AlSb (F-43m), interstitial B by r2SCAN+rVV10 → distance between B and its nearest neighbor Al in the -2 charge state 2.09 Å